{"formula": "ZnTiN2", "sg": "No. 122", "xc": "r²SCAN", "mean Bader basin volume (Zn) [Å³]": 10.9, "mean Bader basin volume (Ti) [Å³]": 8.4, "mean Bader basin volume (N) [Å³]": 14.3}